Within r²SCAN, Na₂HgS₂ (No. 139) is found to have a density ρ of 3.991 g/cm3, a nearest-neighbor distance averaged over all atoms of 2.538 angstrom, a lattice parameter along the a axis of 4.060 angstrom, a lattice constant c of 15.68 angstrom and an average S-site bond length (first coordination sphere) of 2.310 angstrom.

InGaAs2 (Pmn21) was studied in r²SCAN, where its density ρ equals 5.443 g/cm3, its nearest-neighbor distance averaged over all atoms equals 2.498 angstrom, its lattice parameter along the a axis equals 4.143 angstrom, its length of lattice vector b equals 7.226 angstrom, its lattice constant c equals 6.815 angstrom and its ⟨d⟩ from the As site to its 4 NNs equals 2.552 angstrom.

Within GGA-PBEsol, KBC (No. 187) is found to have a density ρ of 3.014 g/cm3, a nearest-neighbor distance averaged over all atoms of 2.048 angstrom, a lattice parameter along the a axis of 2.851 angstrom, a lattice constant c of 4.847 angstrom and a ⟨d⟩ from the K site to its 18 NNs of 2.903 angstrom.

Within r2SCAN+D3(BJ), HfVSe₂Te₂ (No. 164) is found to have a density ρ of 7.128 g/cm3, a nearest-neighbor distance averaged over all atoms of 2.702 angstrom, a lattice parameter along the a axis of 3.729 angstrom, a lattice constant c of 12.43 angstrom and a ⟨d⟩ from the V site to its 6 NNs of 2.563 angstrom.

Sc2PbZrO6 (R3) was studied in r²SCAN, where its density ρ equals 6.154 g/cm3, its nearest-neighbor distance averaged over all atoms equals 2.107 angstrom, its lattice parameter along the a axis equals 5.565 angstrom, its lattice constant c equals 14.62 angstrom and its ⟨d⟩ from the Zr site to its 6 NNs equals 2.125 angstrom.

PdPbF₆ (No. 148) ((0001) in-plane biaxial strain of -2%) was studied in r²SCAN, where its density ρ equals 5.886 g/cm3, its nearest-neighbor distance averaged over all atoms equals 1.985 angstrom, its minimum first-shell distance around Pb equals 2.459 angstrom and its maximum distance from Pb to its first-shell neighbors equals 2.459 angstrom.

Within r²SCAN, Pd2CuAgSn8 (I4/mmm) is found to have a density ρ of 7.948 g/cm3, a nearest-neighbor distance averaged over all atoms of 2.799 angstrom, a lattice parameter along the a axis of 6.542 angstrom, a lattice constant c of 13.02 angstrom, an average distance between Ag and its 8 nearest neighbours of 2.894 angstrom and an average distance between Cu and its 8 nearest neighbours of 2.784 angstrom.

Hf₃Ru₂Pd (No. 123) was studied in r²SCAN, where its density ρ equals 13.51 g/cm3, its nearest-neighbor distance averaged over all atoms equals 2.805 angstrom, its lattice parameter along the a axis equals 3.208 angstrom, its lattice constant c equals 10.08 angstrom and its ⟨d⟩ from the Pd site to its 8 NNs equals 2.880 angstrom.